Task: estimate the WC result for hexagonal gallium monoarsenide [P63/mmc].
Answer: DOS within ~0.2 eV of E_F 0.424 states/eV per atom and Fermi velocity averaged over the Fermi surface 9.033 10⁵ m/s

Q: What does GGA-PBEsol give for tetragonal ordered Mg0.5Zn0.5S [I41/amd]?
A: The formation energy is -1.0 eV/atom.

Task: estimate the HSE result for Ti2CoGa3 [P4/mmm].
Answer: DOS within ~0.4 eV of E_F 0.452 states/eV per atom, spin polarization near the Fermi level -4.17 % and largest single-site spin moment (m_max) 1.398 Bohr magnetons

Q: What does HISS give for Ni3Au2Bi [P-6m2]?
A: The DOS within ~0.2 eV of E_F is 0.409 states/eV per atom.

Q: What does sX-LDA give for GeSbSe3 [R-3] (+0.5% uniaxial strain along [1-100])?
A: The calculated energy gap is 0.4 eV.

Q: What does PBE0 give for rhombohedral KBrCl2 [R-3m] (remark: without LO-TO splitting)?
A: The highest Γ-point phonon frequency is 285 cm-1.

Q: What does r²SCAN give for orthorhombic ScZr4Al [Cmmm]?
A: The average volume per atom is 22 Å³/atom.

Q: What does PET-OMat-S (machine-learned potential) give for tetragonal HfPd6Zn [P4/mmm]?
A: The elastic constant C44 is 85.78 GPa, the Poisson's ratio (Voigt–Reuss–Hill average) is 0.342, the polycrystalline longitudinal sound velocity is 4.408 km/s, the S-wave velocity of the polycrystalline material is 2.160 km/s and the elastic Debye temperature θ_D is 289.1 K.

Q: What does TM give for tetragonal TiNiPd2 [P4/mmm] (external pressure of 9 GPa)?
A: The average volume per atom is 13 Å³/atom.

Q: What does HSE give for monoclinic HfZr2VN4 [P2/m]?
A: The total magnetic moment per atom is 0.2 μB/atom.

Q: What does rev-vdW-DF2 give for orthorhombic ScHfIr2 [Cmmm]?
A: The DOS within ~0.2 eV of E_F is 0.475 states/eV per atom and the Fermi velocity averaged over the Fermi surface is 5.569 10⁵ m/s.

Task: estimate the r²SCAN+D3(BJ)-ATM result for monoclinic CaGeP2O8 [C2/m].
Answer: formation energy -2.6 eV/atom